crystal; symmetry; measured; theory; remark; result
cubic AlW2Ti(110) slab; #225; -; r2SCAN; perhaps lowered by a distortion; γ_surf 1.93 J/m^2
orthorhombic Pd4FeMn3; #65; -; r2SCAN; -; "density ρ 9.23 g/cm3; formation energy with respect to competing phases 60 meV/atom; cohesive energy of the solid 4.24 eV/atom; total DOS at the Fermi energy 0.24 per eV per atom"
monoclinic InC2; #12; -; r2SCAN+rVV10; -; V/N 15.1 A^3/atom
orthorhombic Bi2O3; #31; Bi2O3 (P21/c): formation enthalpy = -578 kJ/mol (298 K); r2SCAN; -; E_form -1.23 eV/atom